{"compound": "N2O adsorbed on hydroxylated monoclinic ZrO2(-111), with 4.5 bridging OH per nm²", "system": "coverage 0.75 per nm², intact", "method": "r2SCAN+rVV10", "shortest O(adsorbate)-Zr(surface) bond length [Å]": 2.60, "largest change in nitrogen-oxygen bond length on adsorption [Å]": 0.010, "largest N-N bond length change, adsorbed minus free molecule [Å]": -0.007}